Computed values

When an O atom (bonded to 3 Al at 1.75 to 1.97 Å; 2.4 Å from the defect's centre; 2.4 Å into the amorphous Al2O3 from the interface) at interstitial H (charge -1; 2.3 Å into the amorphous Al2O3 from the interface) in a stack of Hf0.5Zr0.5O2 (orthorhombic, (100) orientation) on Al2O3 (amorphous) is calculated with HSE06 ΔSCF (remark: atoms' shifts narrowly missed their lab check; one small model of the interface; the alloy is an ordered stand-in; includes a wider rearrangement of the stack; atoms move off their sites), the O 1s binding energy shift with respect to the same atom without the defect is -0.89 eV.
We ran HSE06 ΔSCF on r2SCAN geometries on an O atom (of a hydroxyl; neighbours Ga at 2.07 Å (which has 5 O), In at 2.21 Å (6 O), In at 2.46 Å (5 O); H at 0.986 Å; 0.99 Å from the defect) at interstitial H (charge -1; as a hydroxyl; nearest metals Ga at 2.5 Å, In at 2.7 Å, Ga at 2.8 Å, In at 3.0 Å and Zn at 3.1 Å) in amorphous In-Ga-Zn-O (In:Ga:Zn = 1:1:2) (remark: a learned potential made the glass; the structure isn't a minimum in HSE06; metals trap two of the electrons, and in HSE06 such forms are almost never as stable as charge +1; includes a lasting rearrangement of the glass; without the cell's charged background, about 0.2 eV higher per unit of positive charge) and found that its ΔBE(O 1s) relative to the O mean in the defect-free film is 1.33 eV.
When an O atom (bonded to 3 Ti at 2.18 to 2.25 Å and 2 Zr at 2.26 to 2.27 Å; 1.3 Å outside the electrode's outer plane that the polarization points towards) in a stack of orthorhombic Hf0.5Zr0.5O2 between TiN(111) electrodes is calculated with LAK ΔSCF on r2SCAN geometries (remark: atoms' shifts narrowly missed their lab check; one small model of the interface; the stack's own moments are left out; the shift's zero is unsure by a few tenths of an eV), the O 1s BE shift (vs. mean line in orthorhombic Hf0.5Zr0.5O2, 3–5.5 Å from the metal) is -0.12 eV.
When an O atom (of a hydroxyl; neighbours In at 2.12 Å (which has 6 O), In at 2.13 Å (6 O); H at 0.963 Å; 0.96 Å from the defect) at interstitial H (charge +1; as a hydroxyl; nearest metals In at 2.6 Å, In at 2.7 Å, Ga at 3.0 Å, Ga at 3.0 Å and Zn at 3.4 Å) in a-InGaZnO4 is calculated with r2SCAN ΔSCF (remark: a learned potential made the glass; without the cell's charged background, about 0.2 eV higher per unit of positive charge), the ΔBE(O 1s) relative to the O mean in the defect-free film is 0.75 eV.
We ran HSE06 ΔSCF on r2SCAN geometries on an O atom (neighbours Zn at 1.88 Å (which has 4 O), Zn at 1.93 Å (4 O), In at 2.07 Å (5 O); 3.32 Å from the defect) at an O vacancy (charge 0; the missing O was bonded to 3 In; nearest metals In at 1.8 Å, In at 1.9 Å, In at 2.3 Å, Zn at 3.1 Å and Zn at 3.2 Å) in amorphous In-Zn mixed oxide with a molar In-to-Zn ratio of 1:5 (remark: not checked against measurements; a learned potential made the glass) and found that its ΔBE(O 1s) relative to the O mean in the defect-free film is -0.56 eV.
When an O atom (neighbours Ga at 1.84 Å (which has 4 O), Ga at 1.84 Å (4 O), Zn at 2.21 Å (4 O); 2.7 Å from the defect) at an O vacancy holding one H (charge +1; as H on metal; the missing O was bonded to 1 In and 2 Ga; nearest metals Ga at 2.0 Å, In at 2.0 Å, Ga at 2.4 Å, Ga at 3.5 Å and Zn at 3.5 Å) in amorphous In-Ga-Zn-O (In:Ga:Zn = 2:3:1) is calculated with LAK ΔSCF on r2SCAN geometries (remark: not checked against measurements; a learned potential made the glass; without the cell's charged background, about 0.2 eV higher per unit of positive charge), the ΔBE(O 1s) relative to the O mean in the defect-free film is -0.02 eV.
When the Pt_Al defect in α-aluminum(III) oxide [R-3c] (charge -3, atom: O with 3 Al at 1.78 to 1.88 Å, 1 Pt at 1.96 Å and 1 O at 2.23 Å, 2.0 Å from the defect) is calculated with r2SCAN ΔSCF (remark: such values missed their lab check), the ΔBE(O 1s) vs. defect-free bulk is -1.68 eV, the initial-state O 1s binding-energy shift with respect to the pristine crystal is -1.47 eV and the ΔE_B(O 1s) due to final-state effects (vs. the pristine host) is -0.21 eV.
We ran PBEsol ΔSCF on r2SCAN+rVV10 geometries on an O atom (in C2H7HfO2; bonded to C and Hf; accepting an H bond from O; one of 2 alike) of the adsorbed product of the step O-Hf(OMe)3* → O-HfH(OMe)2* + H2C=O (earlier: Hf(OMe)4 monomer binds at O-H and loses OMe as MeOH) on α-cristobalite SiO2(101) with 4.9 single silanols per nm² (coverage 0.61 per nm²) (remark: not checked against measurements; the product may have lower forms) and found that its E_B(O 1s) − E_B(O 1s of O bonded to C and Hf in Hf(OMe)4 gas) is 0.26 eV.